| Formula | Symmetry | Case | Method | Remark | Result |
|---|---|---|---|---|---|
| HfZrTi2Si8 | Cm | at 8 GPa | r2SCAN | - | density of states within about 0.4 eV of the Fermi level 0.231 states/eV per atom |
| CoNi3Si8 | Cmmm | +1% equibiaxial strain in (001), other strain components zero | PBEsol | - | density of states within about 0.4 eV of the Fermi level 0.209 states/eV per atom; energy relative to the unstrained cell 3.044 meV/atom; mean in-plane stress, positive in tension 3.743 GPa |
| Cd3Sn2ZnO6 | P4mm | - | rVV10 | - | density of states within about 0.4 eV of the Fermi level 0.088 states/eV per atom |
| TaNb5N6 | C2/m | fixed TaMo5N6 cell | PBE | - | density of states within about 0.4 eV of the Fermi level 0.297 states/eV per atom |
| ordered W0.25Mo0.75N | P3m1 | P3m1 atomic arrangement with 12% mixed pairs | LDA | - | density of states within about 0.4 eV of the Fermi level 0.390 states/eV per atom; energy relative to the P-3m1 order -18.40 meV/atom |
| Fe4C | Pm-3m | spin-unpolarized | rSCAN | - | density of states within about 0.4 eV of the Fermi level 1.810 states/eV per atom |
| La2C3 | I-43d | -1% uniaxial strain along [111] | PBE | doubtful: the cells may differ in a second way, such as a distortion that only some of them made, so their differences needn't come from the stated change | density of states within about 0.4 eV of the Fermi level 0.605 states/eV per atom; energy relative to the unstrained cell -1.402 meV/atom; uniaxial stress, positive in tension -0.264 GPa |
| NbPt3S6Se2 | P2/m | P = 8 GPa | PBE | doubtful | density of states within about 0.4 eV of the Fermi level 0.360 states/eV per atom |
| TiMoN2 | P-3m1 | P-3m1 atomic arrangement with 25% mixed pairs | r2SCAN | - | density of states within about 0.4 eV of the Fermi level 0.327 states/eV per atom |
| La3Pt2 | R-3 | - | LDA | - | density of states within about 0.4 eV of the Fermi level 0.993 states/eV per atom |
| Ta3CN2 | Pmm2 | - | SCAN | - | density of states within about 0.4 eV of the Fermi level 0.214 states/eV per atom |
| Sr5Al9 | R-3m | -2% biaxial strain in the (0001) plane | PBE | - | density of states within about 0.4 eV of the Fermi level 0.466 states/eV per atom; energy relative to the unstrained cell 7.061 meV/atom; mean in-plane stress, positive in tension -2.178 GPa |